Simulation summary

With r2SCAN+D3(BJ)-ATM, we obtain for VAlO3 [P21/m] (remark: not the ground state; doubtful: it includes the strain energy of another functional's geometry) a formation energy of -2.9 eV per atom.

With HSE12s, we obtain for the (010) surface of SbAlTe3 [P21/m] (4.0 Å film) a calculated band gap of 2.2 eV.